DFT results

Compound & Symmetry & System & Method & Remark & Result \\
\hline
TiAg$_2$Al$_9$ & No. 123 & Mg at the Ag position, 1 in 8 & r²SCAN & - & near-Fermi-level density of states (DOS, window half-width ≈ 0.4 eV) 0.387 states/eV per atom \\
Rh6Al2B & Fm-3m & - & HSE & - & near-Fermi-level density of states (DOS, window half-width ≈ 0.4 eV) 0.456 states/eV per atom \\
Zr$_4$IrGa & No. 124 & neutral Ga vacancy defect, 24-atom cell & optPBE-vdW & - & near-Fermi-level density of states (DOS, window half-width ≈ 0.4 eV) 1.251 states/eV per atom \\
D011 nickel trialuminide & - & Fe at the Al position (3-fold site), 8.33% Fe & HSE03 & - & near-Fermi-level density of states (DOS, window half-width ≈ 0.4 eV) 0.200 states/eV per atom \\
WOBr$_2$I$_2$ & No. 12 & Te at the Br position, 1 in 10 & HSE & - & near-Fermi-level density of states (DOS, window half-width ≈ 0.4 eV) 0.233 states/eV per atom \\
Ti$_3$AlC & No. 166 & Br at the C position, 1 in 7 & GGA-PBEsol & - & near-Fermi-level density of states (DOS, window half-width ≈ 0.4 eV) 0.855 states/eV per atom \\
Cu3Au-type NbIr$_3$ & - & W at the Nb position, 1 in 8 & WC & - & near-Fermi-level density of states (DOS, window half-width ≈ 0.4 eV) 0.417 states/eV per atom \\
USb$_2$ (uranium diantimonide) & No. 129 & Bi at the Sb position (8-fold site), 1 in 16 & GGA-PBEsol & - & near-Fermi-level density of states (DOS, window half-width ≈ 0.4 eV) 2.179 states/eV per atom; total magnetization of the cell 0.000 μ_B; largest atomic spin magnetic moment 1.809 μ_B \\
Y$_3$Ta$_6$ON$_{11}$ & No. 8 & far pair & HISS & - & near-Fermi-level density of states (DOS, window half-width ≈ 0.4 eV) 0.160 states/eV per atom \\
Ti$_3$IrRhIn$_3$ & No. 143 & Pt at the Rh position, 1 in 6 & GGA-PBEsol & - & near-Fermi-level density of states (DOS, window half-width ≈ 0.4 eV) 0.625 states/eV per atom \\
Ti3Zn2N & P4132 & - & rev-vdW-DF2 & - & near-Fermi-level density of states (DOS, window half-width ≈ 0.4 eV) 0.917 states/eV per atom \\
CsAgCl$_3$ & No. 139 & - & GGA-PBEsol & doubtful & near-Fermi-level density of states (DOS, window half-width ≈ 0.4 eV) 0.224 states/eV per atom \\
IrRhCo$_2$ & No. 119 & neutral antisite Co on the Ir sublattice, 36-atom cell & r²SCAN & - & near-Fermi-level density of states (DOS, window half-width ≈ 0.4 eV) 1.107 states/eV per atom; near-E$_F$ spin polarization -27.10 %; total magnetization of the cell 47.03 μ_B; largest atomic spin magnetic moment 2.139 μ_B \\
MnRh$_2$Ga$_4$ & No. 123 & neutral antisite Rh on the Ga sublattice, 28-atom cell & GGA-PBEsol & - & near-Fermi-level density of states (DOS, window half-width ≈ 0.4 eV) 0.547 states/eV per atom; near-E$_F$ spin polarization 1.86 %; largest atomic spin magnetic moment 2.488 μ_B \\
CaIrCoSi2 & I-4m2 & neutral O interstitial, 25-atom cell & GGA-PBEsol & - & near-Fermi-level density of states (DOS, window half-width ≈ 0.4 eV) 0.391 states/eV per atom \\
Ni9Si2Sb & P4/mmm & neutral Sb vacancy, 48-atom cell & HISS & - & near-Fermi-level density of states (DOS, window half-width ≈ 0.4 eV) 0.443 states/eV per atom \\
LaCu$_2$Zn$_4$ & No. 139 & Y at the La position, 1 in 4 & HSE & - & near-Fermi-level density of states (DOS, window half-width ≈ 0.4 eV) 0.268 states/eV per atom \\
Nb$_2$RhAl$_3$ & No. 194 & - & HSE & - & near-Fermi-level density of states (DOS, window half-width ≈ 0.4 eV) 0.475 states/eV per atom \\
Sr$_2$In & No. 157 & - & GGA-PBEsol & - & near-Fermi-level density of states (DOS, window half-width ≈ 0.4 eV) 0.951 states/eV per atom \\
Ti$_5$Ga$_{11}$ & No. 99 & - & optB88-vdW & - & near-Fermi-level density of states (DOS, window half-width ≈ 0.4 eV) 0.404 states/eV per atom \\
BaZn$_2$Bi$_2$ & No. 139 & P at the Bi position, 10% P & HSE & - & near-Fermi-level density of states (DOS, window half-width ≈ 0.4 eV) 0.217 states/eV per atom \\
Ba3MgO & Pm-3m & - & r²SCAN & - & near-Fermi-level density of states (DOS, window half-width ≈ 0.4 eV) 0.867 states/eV per atom \\
Sc2RhIn8 & P4/mmm & neutral In interstitial, 33-atom cell & SCAN+rVV10 & - & near-Fermi-level density of states (DOS, window half-width ≈ 0.4 eV) 0.395 states/eV per atom \\
LaAg$_5$ & No. 216 & neutral La vacancy defect, 24-atom cell & HSE & - & near-Fermi-level density of states (DOS, window half-width ≈ 0.4 eV) 0.421 states/eV per atom \\
FeCoSi & Pnma & - & HISS & - & near-Fermi-level density of states (DOS, window half-width ≈ 0.4 eV) 0.227 states/eV per atom; near-E$_F$ spin polarization -9.83 %; largest atomic spin magnetic moment 3.008 μ_B \\
TiV$_5$ & No. 12 & Zr at the Ti position, 1 in 4 & MS-PBEl & - & near-Fermi-level density of states (DOS, window half-width ≈ 0.4 eV) 1.549 states/eV per atom \\
TiMn$_3$Ir$_2$Al$_2$ & No. 115 & Mo at the Mn position (14-fold site), 1 in 12 & GGA-PBEsol & doubtful & near-Fermi-level density of states (DOS, window half-width ≈ 0.4 eV) 0.611 states/eV per atom; near-E$_F$ spin polarization 69.15 %; total magnetization of the cell 3.304 μ_B; largest atomic spin magnetic moment 2.812 μ_B \\
NbCo$_4$Cu & No. 216 & neutral antisite Co on the Nb sublattice, 24-atom cell & r²SCAN & - & near-Fermi-level density of states (DOS, window half-width ≈ 0.4 eV) 0.939 states/eV per atom; near-E$_F$ spin polarization -53.42 %; total magnetization of the cell 27.6 μ_B; largest atomic spin magnetic moment 2.153 μ_B \\
Sr$_3$Zn$_6$Al$_3$SiGe$_2$ & No. 5 & - & r²SCAN & - & near-Fermi-level density of states (DOS, window half-width ≈ 0.4 eV) 0.210 states/eV per atom; energy relative to the composition-weighted average of SrZn$_2$AlSi and SrZn$_2$AlGe in their Imm2 forms 0.414 meV atom⁻¹ \\
Y3RhPd2Sn3 & P31m & Ge substituting for Sn, 1 in 9 & r²SCAN & - & near-Fermi-level density of states (DOS, window half-width ≈ 0.4 eV) 0.343 states/eV per atom \\
CoNi$_3$Ge$_2$Si$_2$ & No. 38 & - & r²SCAN+SOC & - & near-Fermi-level density of states (DOS, window half-width ≈ 0.4 eV) 0.235 states/eV per atom \\
In$_5$N$_2$PAs$_2$ & No. 44 & neutral In vacancy defect (next to 3 N), 30-atom cell & r²SCAN & - & near-Fermi-level density of states (DOS, window half-width ≈ 0.4 eV) 0.331 states/eV per atom \\